DFT results

Q: What does LAK give for Ti4NbGa3 (#139)?
A: The formation enthalpy is -0.42 eV per atom.

Q: What does GW (G0W0@r2SCAN) give for Rb2SBr4 (#139) (+1.5% shear strain between [100] and [001])?
A: The calculated minimum direct energy gap is 4.409 eV.

Task: estimate the rVV10 result for GeH3Cl (monochlorogermane) (#36) (+1% biaxial strain in the (001) plane).
Answer: V/N 15.6 Å^3/atom

Q: What does PBEsol+U give for GdCo2Ge2 (#139) (+3% shear strain between [001] and [100])?
A: The mean density of states in a window of roughly ±0.4 eV centred on EF is 0.705 states/eV per atom and the largest on-site spin moment is 6.936 Bohr magnetons.